Relaxed structures from a DFT study of Si on Hf's site near the interface of HfO2 on Si(001)

They can include metastable forms and reference structures, such as a clean host or a free molecule. Learned potentials proposed many of the starting structures, and made any amorphous part.

A periodic cell (H4Hf38O90Si105), relaxed in r2SCAN:
237
Lattice="10.8885 0 0 0 10.8885 0 -0.3885 -0.5417 31.6355" pbc="T T T"
O 1.333 9.357 0.15
O 1.191 4.165 0.279
Si 7.653 8.406 0.395
Si 0.162 10.485 0.39
Si 5.387 10.743 0.422
Si 2.398 3.084 0.552
Si 10.856 5.2 0.632
Si 7.449 3.188 0.743
Si 5.839 4.986 0.705
Si 2.398 8.232 0.687
Si 1.225 1.324 1.68
Si 9.334 9.497 1.709
Si 6.54 1.355 1.864
Si 9.301 4.044 1.93
Si 3.978 4.125 1.921
Si 6.691 6.811 1.891
Si 3.935 9.526 1.866
Si 1.13 6.761 1.959
Si 8.015 -0.004 3.129
Si 2.549 0.028 3.176
Si 10.719 2.616 3.153
Si 5.276 8.142 3.227
Si 10.63 8.165 3.212
Si 5.214 2.68 3.292
Si 2.579 5.457 3.268
Si 8.042 5.487 3.3
Si 1.186 4.031 4.537
Si 1.155 9.539 4.534
Si 6.658 9.528 4.539
Si 3.866 1.334 4.633
Si 9.35 1.321 4.562
Si 6.62 4.082 4.59
Si 3.901 6.822 4.627
Si 9.373 6.82 4.664
Si 5.279 -0.027 5.93
Si 10.694 -0.023 5.946
Si 7.994 2.704 5.927
Si 10.747 5.412 5.939
Si 2.511 8.182 5.937
Si 2.515 2.71 5.966
Si 5.255 5.434 5.968
Si 7.977 8.181 5.962
Si 1.155 1.35 7.313
Si 6.625 1.344 7.309
Si 3.885 4.07 7.333
Si 9.357 4.069 7.288
Si 1.188 6.787 7.324
Si 6.619 6.811 7.312
Si 3.899 9.518 7.293
Si 9.337 9.518 7.338
Si 2.539 -0.008 8.647
Si 7.997 5.44 8.639
Si 7.97 -0.012 8.703
Si 5.256 2.699 8.682
Si 10.698 2.72 8.674
Si 2.536 5.433 8.711
Si 10.693 8.139 8.687
Si 5.24 8.154 8.669
Si 3.871 1.335 10.045
Si 9.346 1.369 10.039
Si 6.64 4.092 10.002
Si 1.191 9.518 10.012
Si 1.156 4.065 10.074
Si 3.913 6.795 10.06
Si 9.329 6.771 10.056
Si 6.579 9.508 10.06
Si 5.208 -0.018 11.435
Si 10.732 0.005 11.368
Si 2.518 2.686 11.429
Si 7.996 2.758 11.378
Si 5.285 5.415 11.398
Si 7.924 8.105 11.403
Si 2.538 8.169 11.392
Si 10.685 5.426 11.453
Si 9.329 9.517 12.635
Si 6.586 1.434 12.687
Si 3.922 4.046 12.742
Si 1.16 1.332 12.832
Si 9.32 4.067 12.844
Si 6.593 6.742 12.843
Si 1.208 6.804 12.759
Si 3.843 9.499 12.834
Si 7.978 0.047 13.905
Si 10.665 8.189 14.017
Si 2.61 5.423 14.092
Si 2.502 -0.017 14.247
Si 5.267 2.726 14.162
Si 10.711 2.717 14.21
Si 5.183 8.093 14.18
Si 7.945 5.381 14.263
Si 6.639 9.591 15.228
Si 9.219 1.326 15.428
Si 9.432 6.79 15.443
Si 1.275 4.098 15.499
Si 1.072 9.457 15.536
Si 3.956 1.333 15.563
Si 3.864 6.72 15.645
Si 6.54 4.046 15.697
Si 8.074 8.336 16.51
Si 0.315 5.868 16.705
Si 1.946 7.618 16.684
Si 10.265 10.593 16.74
Si 5.508 0.018 16.801
Si 7.631 2.318 16.883
Si 2.842 2.944 16.87
Si 5.021 5.222 17.163
O 9.083 9.482 17.346
O 6.599 1.114 17.425
O 7.046 7.652 17.512
O 3.908 4.021 17.608
O 4.881 9.921 17.986
O 2.195 2.148 18.127
H 8.36 2.856 18.053
H 2.126 7.981 18.104
O -0.004 5.402 18.219
O 10.314 0.266 18.311
O 5.545 5.922 18.549
Hf 5.855 8.082 19.056
Si 8.979 10.224 19.122
O 7.415 9.608 19.271
Hf 0.977 1.39 19.537
O 1.635 10.286 19.501
O 6.02 3.395 19.616
O 3.805 7.919 19.589
Hf 3.61 10.063 19.737
O 10.613 2.897 19.81
O 8.672 6.302 19.801
O 8.457 0.76 19.861
O 4.575 1.02 20.021
Hf 10.131 4.908 19.968
O 9.819 9.157 20.063
Hf 4.152 3.208 20.235
Hf 6.848 5.066 20.385
O 2.596 4.549 20.453
O 8.517 3.856 20.628
Hf 6.527 0.361 20.665
O 6.599 7.273 20.708
O 5.339 9.533 20.706
O 2.266 2.033 20.975
O 4.88 5.11 21.117
Hf 3.28 6.581 21.11
O -0.098 0.602 21.151
Hf 8.495 7.88 21.173
Hf 9.251 2.067 21.355
O 0.441 5.288 21.5
O 1.466 7.678 21.515
Hf 0.752 9.659 21.456
O 2.815 10.186 21.66
O 7.275 1.818 21.922
O 7.564 9.854 21.872
Hf 1.684 3.78 22.222
O 4.273 2.841 22.253
O 9.184 6.324 22.353
O 4.371 7.586 22.353
O 6.957 5.022 22.451
O 5.36 0.307 22.642
O -0.237 2.896 22.61
O 10.05 8.668 22.578
Hf 3.397 0.911 22.683
Hf 5.693 8.968 22.799
O 3.046 5.351 22.917
Hf 0.21 6.752 22.973
Hf 5.117 4.527 23.23
O 7.478 7.957 23.262
O 9.105 0.831 23.394
O 0.815 10.37 23.453
O 2.05 2.152 23.561
Hf 8.642 9.758 23.734
Hf 6.852 1.456 23.924
Hf 0.222 1.419 24.034
O 0.884 5.021 24.029
Hf 7.885 6.01 24.002
O 6.285 3.275 24.284
O 1.663 7.669 24.324
O 3.298 -0.268 24.417
O 5.765 6.005 24.521
O 6.759 10.331 24.475
O 4.98 8.592 24.745
O 9.957 6.673 24.79
Hf 2.658 5.929 24.924
O 3.749 4.166 25.084
O 8.595 4.438 25.179
Hf 1.661 9.554 25.234
O 5.1 1.4 25.432
O 0.268 2.82 25.482
O 7.987 1.474 25.732
Hf 10.548 4.764 25.723
O 8.983 9.603 25.667
O 0.798 0.417 25.808
O 7.676 7.047 25.844
Hf 4.815 10.323 25.823
Hf 5.698 7.268 26.114
Hf 4.341 2.922 26.475
O 1.444 5.594 26.513
O 3.676 6.81 26.465
Hf 9.449 7.74 26.565
Hf 7.779 3.264 26.735
O 0.4 8.665 26.737
O 3.125 9.497 26.746
O 5.914 4.14 26.867
O 6.256 9.219 27.013
Hf 8.019 -0.127 27.256
Hf 0.469 1.812 27.333
O 9.764 3.346 27.299
O 2.475 2.696 27.366
O 9.927 5.96 27.468
O 9.834 0.464 27.842
O 4.518 0.401 27.859
O 7.117 1.707 27.982
Hf 2.312 6.64 28.083
O 6.124 6.733 28.11
O 8.908 8.872 28.188
O 1.449 0.21 28.546
O 7.831 4.324 28.68
O 3.658 5.286 28.681
Hf -0.046 9.711 28.685
Hf 3.16 9.933 28.73
O 4.732 2.953 28.776
Hf 5.861 4.871 28.849
Hf 10.04 4.589 28.984
O 1.701 8.458 28.977
O 0.492 2.967 29.088
O 6.973 -0.429 29.154
Hf 2.457 3.631 29.177
O 1.173 5.363 29.161
Hf 6.438 8.493 29.164
Hf 5.666 1.173 29.253
O 4.468 8.53 29.255
O 7.528 7.384 30.508
O 10.211 10.229 30.504
O 4.494 0.032 30.647
O 2.757 2.438 30.748
O 5.407 4.866 30.777
H 7.271 2.296 30.899
O 9.758 5.093 30.887
H 2.663 7.002 31.173
O 6.125 9.056 31.592

A periodic cell (H4Hf38O90Si105), relaxed in r2SCAN:
237
Lattice="10.8885 0 0 0 10.8885 0 -0.3885 -0.5417 31.6355" pbc="T T T"
O 1.323 9.334 0.15
O 1.194 4.14 0.26
Si 7.627 8.368 0.367
Si 0.155 10.465 0.399
Si 5.349 10.696 0.421
Si 2.412 3.068 0.527
Si 7.439 3.169 0.718
Si 5.826 4.969 0.701
Si 10.873 5.179 0.653
Si 2.387 8.206 0.682
Si 1.238 1.303 1.664
Si 9.318 9.46 1.683
Si 6.531 1.324 1.827
Si 9.302 4.01 1.912
Si 3.976 4.097 1.917
Si 6.692 6.781 1.885
Si 3.924 9.486 1.875
Si 1.142 6.734 1.97
Si 8.007 -0.036 3.101
Si 10.725 2.587 3.136
Si 2.547 0.003 3.17
Si 5.28 8.108 3.224
Si 10.622 8.137 3.196
Si 5.215 2.644 3.273
Si 2.587 5.426 3.271
Si 8.049 5.454 3.285
Si 9.353 1.285 4.534
Si 1.19 3.997 4.528
Si 1.153 9.507 4.515
Si 6.663 9.499 4.525
Si 3.873 1.301 4.623
Si 6.627 4.045 4.568
Si 3.912 6.787 4.623
Si 9.38 6.785 4.65
Si 5.287 -0.059 5.919
Si 10.695 -0.056 5.922
Si 8.003 2.669 5.903
Si 10.756 5.38 5.927
Si 7.985 8.148 5.944
Si 2.515 8.151 5.919
Si 2.522 2.675 5.954
Si 5.269 5.396 5.952
Si 1.158 1.309 7.291
Si 6.639 1.311 7.29
Si 3.9 4.035 7.316
Si 9.366 4.03 7.268
Si 1.201 6.754 7.308
Si 6.633 6.774 7.292
Si 3.906 9.482 7.276
Si 9.351 9.482 7.317
Si 2.543 -0.046 8.625
Si 8.012 5.405 8.618
Si 5.252 8.114 8.646
Si 7.988 -0.048 8.677
Si 5.272 2.666 8.665
Si 10.707 2.679 8.652
Si 2.555 5.399 8.69
Si 10.71 8.107 8.668
Si 3.879 1.298 10.014
Si 9.358 1.327 10.022
Si 1.177 4.021 10.039
Si 6.658 4.061 9.985
Si 9.353 6.731 10.03
Si 3.933 6.756 10.045
Si 1.209 9.478 10.002
Si 6.6 9.469 10.024
Si 5.221 -0.06 11.383
Si -0.137 -0.03 11.353
Si 2.535 2.651 11.405
Si 8.01 2.721 11.358
Si 5.304 5.378 11.388
Si 10.719 5.38 11.414
Si 2.564 8.127 11.381
Si 7.945 8.068 11.367
Si 6.57 1.398 12.64
Si 9.346 9.472 12.604
Si 3.937 4.004 12.733
Si 1.239 6.742 12.735
Si 1.188 1.3 12.813
Si 9.367 4.022 12.805
Si 6.624 6.71 12.818
Si 3.886 9.466 12.804
Si 7.971 0.02 13.83
Si 10.698 8.129 13.965
Si 2.648 5.378 14.106
Si 2.539 -0.059 14.209
Si -0.148 2.681 14.201
Si 5.26 2.667 14.156
Si 7.996 5.338 14.203
Si 5.23 8.073 14.163
Si 6.687 9.573 15.204
Si 9.233 1.252 15.338
Si 9.455 6.745 15.395
Si 1.103 9.417 15.442
Si 1.311 4.055 15.532
Si 3.945 1.281 15.604
Si 6.605 3.989 15.616
Si 3.926 6.701 15.642
Si 8.177 8.354 16.467
Si 1.989 7.612 16.645
Si 10.327 10.566 16.646
Si 0.347 5.865 16.673
Si 5.552 -0.017 16.793
Si 7.688 2.257 16.808
Si 2.907 2.951 16.946
Si 5.164 5.189 17.101
O 9.262 9.41 17.149
O 6.594 1.131 17.401
O 7.03 7.625 17.352
O 4.046 4.016 17.624
O -0.079 0.6 17.878
H 8.385 2.828 17.988
O 4.989 9.904 18.031
H 2.168 7.995 18.065
O 0.013 5.424 18.2
O 2.407 2.383 18.41
O 5.771 5.748 18.53
Hf 5.993 8.049 18.99
O 7.626 9.165 19.296
Hf 0.921 1.319 19.42
O 3.939 7.918 19.61
O 1.685 10.266 19.575
O 10.605 2.868 19.828
O 8.66 6.2 19.841
Hf 3.672 10.004 19.778
O 8.2 0.802 19.9
Hf 10.167 4.852 19.916
O 4.275 1.086 20.002
O 5.922 3.03 20.005
Hf 3.822 3.22 20.093
Si 8.594 10.127 20.13
O 9.9 9.126 20.223
O 2.451 4.659 20.449
Hf 6.803 4.993 20.387
O 8.486 3.804 20.541
Hf 6.203 1.088 20.733
O 6.572 7.181 20.714
O 5.507 9.804 20.73
O -0.229 0.552 21.028
O 2.12 2.08 21.044
O 4.804 5.113 21.002
Hf 3.296 6.622 21.101
Hf 8.486 7.693 21.209
Hf 9.299 2.105 21.383
O 0.343 5.279 21.54
O 1.47 7.672 21.506
Hf 0.78 9.64 21.474
O 7.965 9.898 21.671
O 2.879 10.154 21.711
O 7.368 2.007 22.118
O 4.016 2.989 22.201
Hf 1.666 3.815 22.274
O 4.391 7.669 22.345
O 6.886 5.007 22.446
O 9.15 6.247 22.465
O 5.302 0.635 22.62
Hf 3.284 0.988 22.673
O -0.251 2.911 22.651
O 10.115 8.598 22.689
Hf 5.683 9.066 22.725
O 3.012 5.468 22.917
Hf 0.209 6.749 23.001
O 7.428 8 23.145
Hf 5.018 4.568 23.177
O 0.835 10.464 23.426
O 9.16 0.841 23.462
O 2.019 2.216 23.655
Hf 8.702 9.775 23.715
Hf 6.876 1.517 24.043
Hf 7.83 6.001 24.036
Hf 0.198 1.471 24.115
O 0.884 5.037 24.084
O 6.802 10.354 24.185
O 6.016 3.262 24.297
O 1.643 7.723 24.331
O 3.272 -0.184 24.456
O 5.724 6.041 24.509
O 4.989 8.692 24.731
O 9.952 6.675 24.842
Hf 2.634 5.995 24.954
O 3.687 4.242 25.078
O 8.543 4.442 25.231
Hf 1.631 9.603 25.238
O 0.245 2.872 25.549
O 5.194 1.354 25.588
O 8.918 9.653 25.677
O 0.769 0.447 25.846
O 7.981 1.511 25.805
Hf 10.531 4.824 25.774
O 7.657 7.127 25.789
Hf 4.697 10.336 25.908
Hf 5.682 7.332 26.074
Hf 4.397 2.998 26.409
O 3.673 6.891 26.464
O 1.431 5.681 26.557
Hf 9.427 7.79 26.571
O 0.354 8.726 26.728
O 3.037 9.551 26.797
Hf 7.818 3.297 26.884
O 5.959 4.184 26.879
O 6.236 9.284 26.999
Hf 8.004 -0.103 27.322
O 2.527 2.724 27.348
Hf 0.492 1.854 27.381
O 9.796 3.415 27.376
O 9.902 6.023 27.512
O 9.824 0.525 27.875
O 4.478 0.383 27.953
O 7.116 1.726 28.068
Hf 2.364 6.718 28.118
O 6.146 6.771 28.065
O 8.884 8.926 28.199
O 1.434 0.253 28.588
O 7.833 4.358 28.741
O 3.702 5.328 28.656
Hf -0.067 9.751 28.693
O 4.751 2.987 28.763
Hf 3.125 9.972 28.84
Hf 5.87 4.926 28.865
Hf 10.129 4.666 29.033
O 1.649 8.499 29.002
O 0.56 3.021 29.106
O 6.92 -0.426 29.194
Hf 2.533 3.659 29.159
O 1.228 5.417 29.186
O 4.378 8.446 29.186
Hf 6.368 8.499 29.171
Hf 5.635 1.199 29.303
O 7.471 7.35 30.468
O 10.2 10.231 30.516
O 4.406 -0.049 30.635
O 2.799 2.446 30.729
O 5.368 4.877 30.78
H 7.253 2.288 30.87
O 9.783 5.135 30.921
H 2.654 6.99 31.16
O 6.073 9.006 31.55

A periodic cell (H4Hf38O90Si105), relaxed in r2SCAN:
237
Lattice="10.8885 0 0 0 10.8885 0 -0.3885 -0.5417 31.6355" pbc="T T T"
O 1.184 4.116 0.238
O 1.303 9.339 0.167
Si 7.595 8.343 0.354
Si 0.139 10.471 0.433
Si 5.311 10.67 0.427
Si 2.401 3.044 0.508
Si 10.865 5.156 0.637
Si 7.432 3.145 0.709
Si 5.819 4.942 0.71
Si 2.365 8.199 0.677
Si 1.238 1.294 1.679
Si 9.295 9.436 1.673
Si 6.519 1.3 1.811
Si 9.297 3.989 1.901
Si 3.963 4.072 1.903
Si 6.684 6.76 1.886
Si 3.905 9.459 1.884
Si 1.13 6.712 1.955
Si 10.722 2.577 3.134
Si 7.995 10.833 3.089
Si 2.544 -0.013 3.174
Si 5.275 8.088 3.221
Si 10.612 8.116 3.18
Si 5.209 2.623 3.258
Si 2.582 5.409 3.254
Si 8.05 5.436 3.274
Si 9.35 1.265 4.516
Si 1.19 3.985 4.517
Si 6.626 4.025 4.548
Si 1.147 9.485 4.5
Si 6.661 9.482 4.515
Si 3.877 1.283 4.616
Si 3.909 6.764 4.61
Si 9.381 6.766 4.639
Si 5.293 -0.074 5.907
Si 10.696 -0.073 5.901
Si 2.527 2.662 5.938
Si 8.006 2.653 5.882
Si 5.273 5.376 5.932
Si 10.761 5.367 5.915
Si 2.517 8.134 5.9
Si 7.989 8.133 5.928
Si 9.373 4.012 7.246
Si 1.165 1.291 7.267
Si 6.65 1.296 7.271
Si 3.909 4.018 7.296
Si 1.21 6.739 7.29
Si 6.639 6.754 7.269
Si 3.913 9.463 7.255
Si 9.36 9.467 7.296
Si 2.556 -0.06 8.599
Si 5.287 2.652 8.64
Si 10.718 2.662 8.626
Si 8.024 5.391 8.593
Si 5.264 8.096 8.62
Si 10.724 8.097 8.645
Si 8.004 -0.059 8.653
Si 2.57 5.386 8.666
Si 3.9 1.281 9.983
Si 9.375 1.313 10
Si 1.194 4.003 10.005
Si 6.672 4.047 9.959
Si 3.947 6.742 10.021
Si 9.369 6.719 9.999
Si 6.62 9.45 9.988
Si 1.227 9.466 9.976
Si 5.247 -0.082 11.343
Si -0.115 -0.043 11.326
Si 8.028 2.712 11.33
Si 7.968 8.059 11.336
Si 2.56 2.639 11.366
Si 5.325 5.369 11.36
Si 10.743 5.371 11.371
Si 2.584 8.117 11.355
Si 6.594 1.369 12.6
Si 9.375 9.454 12.576
Si 3.957 3.994 12.696
Si 1.26 6.724 12.701
Si 1.223 1.287 12.772
Si 9.39 4.026 12.76
Si 6.648 6.705 12.784
Si 3.923 9.449 12.77
Si 8.005 0.006 13.799
Si -0.168 8.102 13.938
Si 5.281 2.643 14.097
Si -0.109 2.689 14.134
Si 2.68 5.379 14.072
Si 5.259 8.057 14.143
Si 2.58 -0.075 14.163
Si 8.025 5.344 14.164
Si 6.722 9.56 15.175
Si 9.293 1.265 15.269
Si 9.471 6.742 15.394
Si 1.163 9.381 15.385
Si 6.632 3.966 15.527
Si 1.324 4.063 15.478
Si 3.963 1.279 15.561
Si 3.966 6.674 15.63
Si 8.25 8.404 16.465
Si 2.027 7.588 16.638
Si 10.428 10.596 16.551
Si 5.61 0.028 16.73
Si 7.761 2.288 16.728
Si 0.362 5.846 16.666
Si 2.897 2.948 16.883
Si 5.212 5.117 17.046
O 9.35 9.472 17.089
O 6.678 1.156 17.291
O 7.162 7.801 17.502
O 4.045 3.987 17.57
O 0.108 0.63 17.751
H 8.45 2.863 17.915
O 5.096 9.991 18.012
H 2.22 8.004 18.053
O 0.005 5.361 18.177
O 2.348 2.424 18.35
O 5.919 5.579 18.427
Hf 6.186 8.368 19.096
Hf 0.943 1.361 19.366
O 8.199 9.126 19.503
O 4.111 8.008 19.598
O 1.727 10.323 19.672
Hf 3.756 10.057 19.772
O 4.246 1.131 19.895
O 10.555 2.783 19.876
O 5.932 3.079 19.903
Hf 10.161 4.845 19.916
O 8.652 6.134 19.879
O 7.915 0.903 20.05
Hf 3.828 3.273 20.044
Hf 6.794 5.005 20.294
Si 8.701 10.4 20.346
O 2.483 4.718 20.448
O 10.223 0.143 20.588
O 8.468 3.796 20.601
O 6.568 7.182 20.6
O 5.739 9.926 20.642
Hf 6.043 1.267 20.88
O 2.128 2.169 21.01
O 4.84 5.086 20.974
Hf 3.494 6.698 21.129
O 10.368 8.272 21.197
Hf 8.463 7.663 21.253
Hf 9.192 2.148 21.44
O 0.319 5.428 21.478
Hf 1.014 9.593 21.492
O 1.823 7.709 21.739
O 3.186 10.042 21.699
O 8.223 9.866 21.816
O 4.322 2.803 22.077
Hf 1.617 3.984 22.217
O 7.311 2.099 22.279
O 4.627 7.638 22.363
O 6.896 5.048 22.456
O -0.27 2.993 22.57
O 9.187 6.361 22.617
O 5.239 0.51 22.728
Hf 3.17 1.004 22.705
O 1.15 0.258 22.763
Hf 5.699 9.194 22.823
O 3.126 5.398 22.916
Hf 0.224 6.972 23.017
Hf 5.068 4.511 23.184
O 7.457 8.057 23.185
O 9.298 0.869 23.431
O 2.12 2.489 23.625
O -0.142 9.067 23.624
Hf 8.813 9.836 23.842
Hf 0.29 1.637 24.043
O 0.875 5.163 24.012
Hf 7.796 6.027 24.07
Hf 6.785 1.501 24.151
O 6.877 10.37 24.232
O 1.827 7.691 24.41
O 3.071 -0.196 24.522
O 6 3.282 24.469
O 5.682 6.046 24.52
O 4.964 8.752 24.745
O 9.987 6.751 24.933
Hf 2.672 5.943 24.964
O 3.698 4.204 25.111
O 8.548 4.473 25.238
Hf 1.442 9.492 25.275
O 0.342 2.965 25.546
O 5.114 1.289 25.592
O 0.57 0.423 25.674
O 7.968 1.518 25.816
Hf 10.546 4.891 25.767
O 7.615 7.102 25.838
O 8.795 9.646 25.819
Hf 4.513 10.31 25.958
Hf 5.641 7.344 26.093
Hf 4.414 2.987 26.424
O 3.688 6.853 26.505
O 1.442 5.679 26.571
Hf 9.343 7.775 26.648
O 0.268 8.735 26.794
O 2.887 9.479 26.839
Hf 7.8 3.314 26.87
O 5.946 4.211 26.92
O 6.117 9.269 27.047
Hf 0.454 1.842 27.332
O 2.518 2.685 27.334
O 9.779 3.397 27.34
Hf 7.939 -0.106 27.369
O 9.886 6.007 27.539
O 9.766 0.537 27.894
O 4.371 0.353 27.98
O 7.006 1.73 28.039
O 6.123 6.773 28.083
Hf 2.369 6.716 28.152
O 8.824 8.929 28.291
O 1.37 0.244 28.53
O 7.834 4.339 28.745
O 3.688 5.317 28.696
Hf -0.149 9.763 28.736
O 4.709 2.985 28.768
Hf 5.867 4.93 28.882
Hf 3.026 9.94 28.885
Hf 10.114 4.627 29.025
O 0.537 2.981 29.065
Hf 2.514 3.632 29.134
O 1.557 8.488 29.053
O 6.842 -0.423 29.223
O 1.214 5.385 29.182
O 4.269 8.383 29.179
Hf 6.271 8.496 29.19
Hf 5.551 1.188 29.305
O 7.407 7.321 30.454
O 4.336 -0.097 30.646
O 10.18 10.286 30.565
O 2.777 2.405 30.707
O 5.363 4.854 30.794
H 7.237 2.274 30.859
O 9.768 5.112 30.912
H 2.628 6.997 31.146
O 6.027 8.976 31.546

A periodic cell (H4Hf38O90Si105), relaxed in r2SCAN:
237
Lattice="10.8885 0 0 0 10.8885 0 -0.3885 -0.5417 31.6355" pbc="T T T"
O 1.3 9.288 0.151
O 1.191 4.104 0.269
Si 7.625 8.344 0.364
Si 0.161 10.448 0.399
Si 5.347 10.681 0.414
Si 2.417 3.041 0.523
Si 7.434 3.142 0.723
Si 5.82 4.942 0.713
Si 10.878 5.153 0.656
Si 2.38 8.175 0.677
Si 1.245 1.272 1.668
Si 9.317 9.436 1.676
Si 6.531 1.294 1.831
Si 9.3 3.979 1.909
Si 3.973 4.064 1.924
Si 6.692 6.754 1.887
Si 3.919 9.457 1.864
Si 1.145 6.701 1.977
Si 10.719 2.55 3.132
Si 8.002 10.815 3.102
Si 2.543 -0.037 3.17
Si 5.268 8.074 3.218
Si 10.615 8.103 3.192
Si 5.209 2.606 3.275
Si 2.582 5.388 3.277
Si 8.042 5.417 3.284
Si 9.349 1.245 4.534
Si 1.181 3.955 4.525
Si 1.146 9.467 4.516
Si 6.654 9.458 4.52
Si 3.869 1.258 4.621
Si 6.621 4.005 4.568
Si 3.907 6.748 4.625
Si 9.374 6.745 4.645
Si 10.686 -0.101 5.926
Si 2.511 2.628 5.947
Si 7.993 2.624 5.902
Si 10.743 5.334 5.922
Si 2.504 8.105 5.919
Si 7.97 8.098 5.937
Si 5.277 10.783 5.915
Si 5.259 5.349 5.953
Si 1.155 1.264 7.292
Si 6.628 1.26 7.285
Si 3.885 3.981 7.311
Si 9.356 3.983 7.266
Si 1.186 6.703 7.303
Si 6.622 6.723 7.293
Si 3.897 9.435 7.273
Si 9.335 9.426 7.31
Si 2.535 -0.098 8.626
Si 10.695 2.629 8.648
Si 8.001 5.352 8.619
Si 5.236 8.06 8.643
Si 7.967 -0.111 8.668
Si 5.255 2.605 8.658
Si 2.534 5.34 8.682
Si 10.688 8.047 8.664
Si 3.876 1.234 10.024
Si 9.349 1.256 9.999
Si 1.157 3.97 10.044
Si 6.64 3.998 9.971
Si 3.904 6.702 10.029
Si 9.337 6.673 10.042
Si 1.186 9.423 9.986
Si 6.584 9.405 10.027
Si 10.729 -0.099 11.345
Si 7.993 2.635 11.322
Si 5.207 -0.143 11.403
Si 2.514 2.586 11.395
Si 5.281 5.324 11.356
Si 10.699 5.324 11.436
Si 7.931 8.015 11.381
Si 2.521 8.064 11.364
Si 6.595 1.302 12.635
Si 9.344 9.41 12.63
Si 3.914 3.958 12.693
Si 1.17 1.22 12.801
Si 9.335 3.917 12.776
Si 6.589 6.647 12.799
Si 1.205 6.714 12.761
Si 3.835 9.373 12.804
Si 7.991 -0.054 13.888
Si 10.659 8.084 14.047
Si 5.248 2.596 14.064
Si 7.947 5.23 14.14
Si 2.635 5.339 14.076
Si 2.491 -0.151 14.215
Si -0.164 2.595 14.184
Si 5.167 7.973 14.163
Si 6.623 9.486 15.178
Si 9.267 1.191 15.425
Si 9.374 6.602 15.372
Si 3.935 1.237 15.487
Si 6.547 3.899 15.54
Si 1.276 4.019 15.452
Si 1.079 9.376 15.572
Si 3.899 6.585 15.684
Si 8.024 8.155 16.421
Si 5.542 0.01 16.708
Si 0.294 5.78 16.661
Si 1.961 7.505 16.683
Si 7.683 2.265 16.777
Si 2.823 2.838 16.799
Si 10.181 10.402 16.795
O 9.193 9.138 17.02
Si 5.116 4.981 17.11
O 6.607 1.115 17.332
O 6.937 7.633 17.5
O 3.944 3.821 17.616
O 2.069 2.101 18.038
H 8.329 2.873 17.968
O 4.971 10.004 17.979
H 2.137 7.822 18.124
O -0.025 5.349 18.186
O 10.157 0.117 18.371
O 5.844 5.369 18.498
Hf 6.114 8.437 19.105
O 7.893 9.391 19.371
Hf 0.911 1.41 19.476
O 4.012 8.043 19.586
O 1.645 10.342 19.558
Hf 3.651 10.129 19.705
Si 9.205 10.428 19.706
O 10.547 2.894 19.797
O 4.325 1.189 19.924
O 8.683 6.297 19.866
O 8.2 0.894 19.972
Hf 10.155 4.931 19.963
O 6.03 3.06 20.122
Hf 4.01 3.291 20.169
O 10.038 9.054 20.285
O 2.529 4.651 20.437
Hf 6.865 5.094 20.36
O 8.511 3.894 20.627
O 5.521 9.909 20.623
O 6.609 7.313 20.663
Hf 6.285 1.032 20.782
O 10.411 0.442 20.859
O 2.051 2.038 21.01
O 4.863 5.189 21.02
Hf 3.397 6.736 21.098
Hf 8.482 7.946 21.186
Hf 9.233 2.153 21.422
O 0.403 5.347 21.537
O 1.524 7.735 21.532
Hf 0.868 9.659 21.492
O 2.97 10.163 21.636
O 7.64 9.976 21.932
O 7.353 2.05 22.208
O 4 3.019 22.207
Hf 1.734 3.891 22.266
O 4.484 7.768 22.302
O 9.191 6.432 22.417
O 6.926 5.077 22.463
O 5.279 0.611 22.643
O -0.185 2.925 22.578
Hf 3.235 0.963 22.73
O 10.193 8.794 22.814
Hf 5.752 9.213 22.774
O 3.072 5.553 22.906
Hf 0.217 6.824 23.002
Hf 5.061 4.642 23.191
O 1.083 -0.178 23.277
O 7.456 8.036 23.258
O 9.237 0.868 23.455
O 2.071 2.332 23.667
Hf 8.658 9.841 23.737
Hf 7.875 6.081 24.012
Hf 0.242 1.565 24.1
Hf 6.829 1.577 24.114
O 0.916 5.115 24.062
O 1.676 7.816 24.322
O 5.984 3.322 24.355
O 6.698 10.441 24.432
O 3.349 -0.159 24.474
O 5.763 6.068 24.514
O 5.006 8.671 24.748
O 9.982 6.726 24.838
Hf 2.663 6.078 24.949
O 3.692 4.328 25.078
O 8.585 4.485 25.226
Hf 1.696 9.66 25.261
O 5.177 1.42 25.621
O 0.301 2.94 25.551
O 8.877 9.686 25.721
O 0.773 0.484 25.8
O 8.013 1.585 25.802
Hf 10.563 4.882 25.776
O 7.696 7.111 25.842
Hf 4.817 10.355 25.9
Hf 5.721 7.334 26.096
Hf 4.417 3.084 26.398
O 3.708 6.917 26.485
O 1.459 5.754 26.552
Hf 9.451 7.837 26.575
O 0.379 8.797 26.707
O 3.085 9.573 26.775
Hf 7.855 3.35 26.884
O 5.994 4.237 26.9
O 6.253 9.256 27.056
Hf 8.047 -0.081 27.348
O 2.555 2.759 27.345
Hf 0.526 1.894 27.371
O 9.834 3.457 27.372
O 9.94 6.064 27.519
O 9.861 0.565 27.873
O 4.543 0.366 27.954
O 7.155 1.753 28.072
Hf 2.416 6.742 28.134
O 6.158 6.778 28.1
O 8.945 8.962 28.221
O 1.476 0.285 28.557
O 3.739 5.329 28.653
Hf -0.03 9.782 28.69
O 4.78 2.994 28.768
O 7.873 4.381 28.76
Hf 3.155 9.995 28.815
Hf 5.907 4.938 28.893
Hf 10.165 4.696 29.032
O 1.664 8.528 28.992
O 0.59 3.04 29.101
O 6.957 -0.418 29.21
Hf 2.569 3.67 29.164
O 1.269 5.431 29.191
O 4.355 8.427 29.188
Hf 6.348 8.51 29.186
Hf 5.677 1.213 29.3
O 7.466 7.333 30.465
O 10.24 10.262 30.52
O 4.426 -0.055 30.628
O 2.81 2.437 30.73
O 5.354 4.861 30.798
H 7.255 2.266 30.875
O 9.806 5.134 30.927
H 2.642 6.959 31.153
O 6.069 8.985 31.551
